DFT results

When H-covered TiN(100) at a coverage of 1.4 H atoms/nm², starting from the clean surface (cell area 0.71 nm²) is calculated with rev-vdW-DF2//r2SCAN+rVV10, the work function Φ is 3.96 eV and the ΔΦ relative to the unmodified surface is 0.77 eV.
We ran r2SCAN+rVV10 on one Au atom on free-standing graphene with a divacancy whose 4 rim atoms are replaced by N (where it lands, in a periodic sheet of 70 atoms) and found that its work function Φ from the vacuum level on the atom's side is 3.60 eV.
We ran RPBE//r2SCAN+rVV10 on initially unpassivated aluminum (110) surface with bromine adsorbed to an areal density of 13.3 atoms/nm² (cell area 0.90 nm²) (remark: a rebuilt layer, which a real surface needn't reach; r2SCAN+rVV10 missed its lab check on level shifts) and found that its work function Φ is 5.36 eV and its ΔΦ relative to the unmodified surface is 1.33 eV.
When an atomic Cl overlayer on Si-terminated RhSi(011) in the MnP structure, with axes b < a < c (A = 1.58 nm²) is calculated with rev-vdW-DF2, the Φ at 8.8 adsorbates per nm² is 6.07 eV, the mean Bader partial charge summed over each adsorbate, at 8.8 adsorbates per square nanometer is -0.55 e, the Φ at 10.1 adsorbates per nm² is 6.07 eV and the mean Bader partial charge summed over each adsorbate, at 10.1 adsorbates per square nanometer is -0.53 e.